In4Al2As3Sb3 (Cm) was studied in PET-MAD-S 1.6 (machine-learned potential), where its arithmetic mean of the Voigt and Reuss shear moduli equals 24.85 GPa and its VRH-averaged elastic modulus E equals 64.16 GPa.